Simulation summary

Compound & Space group & Method & Result \\
\hline
Na$_{3}$F$_{2}$Cl & C2/m, #12 & r2SCAN & energy relative to the Immm order -9.113 meV/atom \\
RbBr$_{2}$Cl & P4/mmm, #123 & PBEsol & energy of formation -1.10 eV/atom \\